Computed values

Within transition-state theory on optB88-vdW//r2SCAN+rVV10, the reaction Ru(EtCp)(dmpd) → C14H19Ru* + H* (by C-H scission, on the surface's metal atoms; Ru(EtCp)(dmpd) = (2,4-dimethylpentadienyl)(ethylcyclopentadienyl)ruthenium) on bare TaN(100) (cubic, distorted) (1.54 nm² cell, gas at 10 Pa) (remark: r2SCAN+rVV10 missed its lab check on sticking probabilities; a higher saddle may lie on the way; a structure isn't fully relaxed; crowded by its periodic images; its electronic state is in doubt; other bonds change too; the adsorbed molecule has a nearly broken bond; the ideal slab's distortion is peculiar to this cell) is found to have an Arrhenius E$_a$ of the reaction from the adsorbed state at 250 °C of 1.56 eV and a log10 k$_{fwd}$ (k$_{fwd}$ in s⁻¹, adsorbed reactant) at 250 °C of -0.5.

The reaction CHO2* + H2O → HCOOH + OH* at a full inhibitor layer of HCOOH (bound by HCOOH → CHO2* + ½ H2; 7.4 per nm²) on bare W(110) surface (1.48 nm² cell, gas at 10 Pa) was studied in transition-state theory on r2SCAN+rVV10 (remark: this method missed its lab check on layers' densities and losses), where its log10 of the desorption rate constant of the gaseous product in s⁻¹ at 250 °C equals 5.8 and its log10 of the reaction probability per impingement at T = 250 °C equals -10.8.

H2 adsorbed on Si(100)-(2×1), with one H on each dimer atom, carrying the product of Ru(chd)(CO)3 → Ru(chd)(CO)2* + CO (1.18 nm² cell) was studied in HSE06-D3(BJ)//r2SCAN+rVV10 (remark: not checked against measurements), where its non-dissociative adsorption energy (negative if bound) equals -0.08 eV.

RuO4 adsorbed on Ge(100)-(2×1), with one H on each dimer atom (1.28 nm² cell) was studied in transition-state theory on HSE06-D3(BJ)//r2SCAN+rVV10 (remark: not checked against measurements; an electron probably moves on adsorption; its electronic state is in doubt), where its E$_a$(molecular desorption, 250 °C) in the Arrhenius rate law equals 0.44 eV, its 150 °C rate constant for desorption as the intact molecule, as log10(k/s⁻¹) equals 9.9, its 250 °C rate constant for desorption as the intact molecule, as log10(k/s⁻¹) equals 11.0, its 350 °C rate constant for desorption as the intact molecule, as log10(k/s⁻¹) equals 11.6 and its 450 °C rate constant for desorption as the intact molecule, as log10(k/s⁻¹) equals 12.1.

Within optB88-vdW//r2SCAN+rVV10, the reaction O-H* + MoCl5 → O-MoCl4* + HCl on aminated m-HfO$_2$(001) with 3.8 bridging NH$_2$/nm² and 3.8 bridging OH/nm² (1.06 nm² cell) (remark: not checked against measurements; the slab has a lower form) is found to have an energy of the adsorbed products relative to the separated reactants of -1.49 eV, a ΔE, separated reactants → separated products of -1.03 eV and an energy of desorption of the volatile product of 0.46 eV.

The reaction [I]* + Ru(EtCp)2 → EtCp* + [I]Ru(EtCp)* (Ru(EtCp)2 = bis(ethylcyclopentadienyl)ruthenium) at a full inhibitor layer of iodoethane (bound by EtI → C2H5* + I*; 1.7 per nm²), less one molecule per cell, on bare TiN(100) (1.78 nm² cell) was studied in r2SCAN+rVV10 (remark: not checked against measurements), where its transition-state energy relative to the separated reactants equals 0.49 eV, its E$_{TS}$ − E$_{IS}$, with the adsorbed state as initial state (IS) equals 2.04 eV, its energy of the adsorbed products relative to the separated reactants equals -0.23 eV and its ΔE, separated reactants → separated products equals 1.95 eV.

Within optB88-vdW//r2SCAN+rVV10, the reaction TiBr4 → TiBr3* + Br* at a full inhibitor layer of aniline (bound by aniline → C6H6N* + ½ H2; 5.4 per nm²), less one molecule per cell, on bare Cu(111) surface (1.48 nm² cell) (remark: not checked against measurements; an inhibitor lifts off the surface, over an unknown barrier; from a constrained structure, not a true saddle; includes a rearrangement of the surface; the inhibitors move aside, over an unknown barrier; the top may be a constrained point on the way into the layer) is found to have a transition-state energy relative to the separated reactants of 0.38 eV and an E$_{TS}$(inhibited) − E$_{TS}$(uninhibited), each at its best site of 1.58 eV.

The reaction O-H* + Hf(NMe2)4 → O-Hf(NMe2)3* + HNMe2 (Hf(NMe2)4 = tetrakis(dimethylamido)hafnium) at a full inhibitor layer of bis(dimethylamino)dimethylsilane (bound by SiMe2(NMe2)2 + H* → SiC4H12N* + C2H7N; 2.8 per nm²), less one molecule per cell, on wurtzite CoO(0001) with 5.7 bridging OH per nm² (a model of native cobalt oxide) (1.40 nm² cell, gas at 10 Pa) was studied in transition-state theory on optB88-vdW//r2SCAN+rVV10 (remark: not checked against measurements; from a constrained structure, not a true saddle; this method nearly closes the oxide's gap; with estimated vibrations), where its Arrhenius E$_a$ of the reaction from the adsorbed state at 250 °C equals 0.58 eV, its log10 k$_{fwd}$ (k$_{fwd}$ in s⁻¹, adsorbed reactant) at 250 °C equals 4.3, its log10 of the reverse rate constant in s⁻¹ at 250 °C equals 10.9 and its log10 of the reaction probability per impingement at T = 250 °C equals -5.6.

Within optB88-vdW//r2SCAN+rVV10, the reaction O-H* + Ru(PhEt)(Et-chd) → O-Ru(PhEt)(Et-chd·H)* (Ru(PhEt)(Et-chd) = (1-ethyl-1,4-cyclohexadiene)(ethylbenzene)ruthenium) on amorphous MoO3 with 4.1 OH per nm² (a model of molybdenum's native oxide) (1.46 nm² cell) (remark: r2SCAN+rVV10 missed its lab check on barriers; a lower path may exist; from a constrained structure, not a true saddle; one patch of a glass that a learned potential made) is found to have an E$_{TS}$ − E$_{IS}$, with the adsorbed state as initial state (IS) of 1.66 eV and a transition-state energy relative to the separated reactants of -0.73 eV.

Within rev-vdW-DF2//r2SCAN+rVV10, the reaction O-H* + MoF6 → O-MoF5* + HF on hydroxylated rutile SnO$_2$(110), with 4.7 terminal OH and 4.7 bridging OH per nm² (1.29 nm² cell) (remark: not checked against measurements; sensitive to the slab's thickness) is found to have a net reaction energy with reactants and products at infinite separation and the surface annealed of -0.24 eV.

Within transition-state theory on rev-vdW-DF2//r2SCAN+rVV10, the reaction Ta(NtBu)(NMe2)3 → C10H26N4Ta* + H* (by C-H scission; Ta(NtBu)(NMe2)3 = (tert-butylimido)tris(dimethylamido)tantalum) at a full inhibitor layer of aniline (bound by aniline → C6H6N* + ½ H2; 2.6 per nm²) on bare Mo(110) surface (1.54 nm² cell, gas at 10 Pa) (remark: not checked against measurements; an unconfirmed saddle; other bonds change too; with estimated vibrations) is found to have a common logarithm of the net per-site reaction rate in s⁻¹ at 150 °C, competition from other reactions ignored of -17.3, a common logarithm of the net per-site reaction rate in s⁻¹ at 250 °C, competition from other reactions ignored of -15.2 and a common logarithm of the net per-site reaction rate in s⁻¹ at 350 °C, competition from other reactions ignored of -13.7.

Within r2SCAN+rVV10, a full inhibitor layer of butanethiol (bound by BuSH → C4H9S* + ½ H2) on NiAl (110), bare (0.92 nm² cell, 6.5 molecules per nm²) is found to have a mean d(S-Ni) of the bonds to the surface of 2.26 Å, a mean d(S-Al) of the bonds to the surface of 2.51 Å, an average Bader charge on each molecule's largest adsorbed fragment of -0.69 e and a change in the surface-normal dipole moment per cell compared with the uninhibited surface, positive if its positive end is on the vacuum side of 1.14 e Å.

The reaction Si(NCO)4 → SiC4N4O4(CH3)* (in which the surface's Si-C bond parts, with what it took from the surface in brackets) on model SiOCH: methylated a-SiO$_2$, 2.8 Si-CH$_3$ nm⁻², 1.4 OH nm⁻² (1.45 nm² cell) was studied in rev-vdW-DF2//r2SCAN+rVV10 (remark: not checked against measurements; one patch of a glass that a learned potential made; the slab may have a lower form), where its energy of the adsorbed products relative to the separated reactants equals -1.03 eV.

H2 adsorbed on m-ZrO$_2$(-111), hydroxylated with 4.5 μ2-OH per nm², bearing the product of O-H* + MoOF$_4$ → O-MoOF$_3$* + HF (1.33 nm² cell) was studied in r2SCAN+rVV10 (remark: includes a rearrangement of the surface), where its Δμ$_z$ of the cell on adsorption, with z along the outward normal and positive meaning positive end outward equals -0.03 e Å, its ZPE correction to E$_{ads}$ equals 0.12 eV and its ΔS$_{ads}$ (harmonic, 250 °C, 1 bar) equals -105 J/(mol K).

Within ωB97M-V//r2SCAN+rVV10, bis(ethylcyclopentadienyl)ruthenium adsorbed on (0001) facet of wurtzite-type ZnO bearing 5.6 bridging hydroxyl (OH) groups per square nanometer (1.08 nm² cell) (remark: not checked against measurements; the polar slab has an unscreened field) is found to have a non-dissociative adsorption energy (negative if bound) of -1.19 eV.

Within rev-vdW-DF2//r2SCAN+rVV10, the reaction N-H* + Ir(acac)3 → N-Ir(acac)2* + Hacac (Ir(acac)3 = tris(acetylacetonato)iridium) on amorphous Si$_3$N$_4$ with 4.3 NH$_2$ and 4.3 NH per 100 Å² of surface (2.33 nm² cell) (remark: not checked against measurements; its edge-sharing tetrahedra may be unusually reactive; one patch of a glass that a learned potential made; the slab has a lower form) is found to have an energy of the adsorbed products relative to the separated reactants of -0.11 eV, a ΔE, separated reactants → separated products of 1.07 eV and an energy of desorption of the volatile product of 1.18 eV.

Within ωB97M-V//r2SCAN+rVV10, the reaction Mo(NtBu)2(NMe2)* + H2 → MoH(NtBu)(NHtBu)(NMe2)* on O-bound bis(tert-butylimido)(dimethylamido)molybdenum fragment from the reaction of Mo(NtBu)2(NMe2)2 with surface O-H (byproduct HNMe2) on amorphous Ta$_2$O$_5$ having 4.7 OH per nm² (1.27 nm² cell) (remark: not checked against measurements; one patch of a glass that a learned potential made; the reference surface relaxed to a lower form; the slab has a lower form) is found to have an E$_{TS}$ − E$_{IS}$, with the adsorbed state as initial state (IS) of 1.63 eV, a transition-state energy relative to the separated reactants of 1.55 eV and an energy of the adsorbed products relative to the separated reactants of -0.23 eV.

Within transition-state theory on HSE06-D3(BJ)//r2SCAN+rVV10, the reaction MoCl5 → MoCl4* + Cl* on amorphous Al2O3 with 7.2 F per nm² (1.11 nm² cell, gas at 10 Pa) (remark: r2SCAN+rVV10 missed its lab check on sticking probabilities; includes a rearrangement of the surface; one patch of a glass that a learned potential made; the adsorbed molecule has a nearly broken bond; the product can fall back, so it assumes a further step that takes 1 s; the saddle may be that of another motion; the slab has a lower form; with estimated vibrations) is found to have a common logarithm of the net per-site reaction rate in s⁻¹ at 150 °C, competition from other reactions ignored of -6.5, a common logarithm of the net per-site reaction rate in s⁻¹ at 250 °C, competition from other reactions ignored of -5.4, a common logarithm of the net per-site reaction rate in s⁻¹ at 350 °C, competition from other reactions ignored of -5.0 and a common logarithm of the net per-site reaction rate in s⁻¹ at 450 °C, competition from other reactions ignored of -6.1.

RuO4 adsorbed on GaN(0001) with 75% of the surface Ga atoms bearing OH and 25% bearing H$_2$O (1.05 nm² cell, gas at 10 Pa) was studied in transition-state theory on rev-vdW-DF2//r2SCAN+rVV10 (remark: not checked against measurements; the polar slab has an unscreened field; the slab has a lower form), where its common logarithm of the fraction of sites occupied by the intact molecule at equilibrium at 250 °C, disregarding reactions equals -9.2.

Within r2SCAN+rVV10, the reaction Ru(EtCp)2 → C14H17Ru* + H* (by C-H scission; Ru(EtCp)2 = bis(ethylcyclopentadienyl)ruthenium) at a full inhibitor layer of acetic acid (bound by AcOH + OH* → C2H3O2* + H2O; 3.8 per nm²) on disordered RuO$_2$/Ru(0001) with 3.8 OH nm⁻², a stand-in for ruthenium's native oxide (1.57 nm² cell) (remark: an unconfirmed saddle; one patch of a glass that a learned potential made) is found to have a Bader partial charge on the reacting Ru atom in the transition-state structure of 1.02 e, a Bader partial charge on the reacting O atom in the transition-state structure of -1.04 e, a Bader partial charge on the reacting C atom in the transition-state structure of -0.24 e and a Bader partial charge on the reacting H atom in the transition-state structure of 0.57 e.

Within rev-vdW-DF2//r2SCAN+rVV10, the reaction C4H9S* + H2O → BuSH + OH* at a full inhibitor layer of butanethiol (bound by BuSH → C4H9S* + H*; 5.1 per nm²) on pristine C54-TiSi$_2$(001) (1.57 nm² cell) (remark: r2SCAN+rVV10 missed its lab check on layers' densities and losses; the slab has a lower form) is found to have an energy of the adsorbed products relative to the separated reactants of -0.04 eV, a ΔE, separated reactants → separated products of 0.75 eV, a net reaction energy with reactants and products at infinite separation and the surface annealed of 0.77 eV and an energy of desorption of the volatile product of 0.79 eV.

Within optB88-vdW//r2SCAN+rVV10, the reaction MoF6 → MoF5* + F* (opening one of the surface's Si-Ge bonds) on 2×1 reconstruction of the Si$_{0.5}$Ge$_{0.5}$ (100) surface terminated with one hydrogen per dimerized atom (1.22 nm² cell) (remark: r2SCAN+rVV10 missed its lab check on barriers; a spin crossing wasn't calculated; an electron probably moves on adsorption; from a constrained structure, not a true saddle; its electronic state is in doubt; one random arrangement of the alloy; the path was followed in a higher electronic state) is found to have an E$_{TS}$ − E$_{IS}$, with the adsorbed state as initial state (IS) of 0.98 eV.

The initial uptake of tricarbonyl(1,3-cyclohexadiene)ruthenium with no inhibitor on bare cubic TaN(100), distorted versus amorphous SiO2 with 4.1 OH per nm² (precursor at 10 Pa) was studied in transition-state theory on r2SCAN+rVV10 (no better than guessing on published processes) (remark: this method missed its lab check on sticking probabilities; first steps on ideal surfaces, not a film's selectivity; one patch of a glass that a learned potential made; the limits are for a further step that takes 1 s or no time; the slab has a lower form; this approach missed its lab check on selectivity; uptake on SiO2 may be too low; uptake on TaN(100) may be too high), where its lower limit of log10(uptake rate on TaN(100) / uptake rate on SiO$_2$) at 150 °C equals 4.6, its lower limit of log10(uptake rate on TaN(100) / uptake rate on SiO$_2$) at 250 °C equals 4.8, its lower limit of log10(uptake rate on TaN(100) / uptake rate on SiO$_2$) at 350 °C equals 4.9, its upper estimate of the log10 relative uptake rate, TaN (100) versus SiO$_2$, at 150 °C equals 12.4, its upper estimate of the log10 relative uptake rate, TaN (100) versus SiO$_2$, at 250 °C equals 13.5 and its upper estimate of the log10 relative uptake rate, TaN (100) versus SiO$_2$, at 350 °C equals 12.0.